We ran r2SCAN on tetragonal tantalum tungsten silicide Ta4WSi3 (space group No. 140) and found that its enthalpy of formation is -0.6 eV atom⁻¹.
When cubic perovskite EuCsF3 is calculated with r²SCAN+U, with Eu²⁺ and U = 5 eV, the position of the lowest unoccupied 4f level (r2SCAN+U) is 15.3 eV and the energy position of the topmost occupied 4f state from r²SCAN+U is 4.8 eV.
We ran r²SCAN, quasi-harmonic to first order on rhombohedral barium lutetium oxide Ba3Lu4O9 (space group No. 146) and found that its mean linear thermal expansion coefficient at room temperature from r2SCAN is 9.6 ×10⁻⁶ K⁻¹, its r2SCAN average linear TEC in the range 300–1000 K is 10.5 ×10⁻⁶ K⁻¹, its Grüneisen γ (300 K, r²SCAN) is 1.55 and its (∂P/∂T)_V at room temperature (r2SCAN) is 3.39 MPa/K.
We ran r²SCAN+U on Cs5Rb2Ni2F11 (space group I4mm) and found that its ρ is 4.79 g cm⁻³ and its energy relative to the most stable decomposition products is 11 meV atom⁻¹.